TiSrO3 (Amm2, orthorhombic), Vac_Sr[0], 40-atom simulation cell, with respect to the elemental phases
functional: rev-vdW-DF2
remark: doubtful: it includes the strain energy of another functional's geometry
E_form: 8.9 eV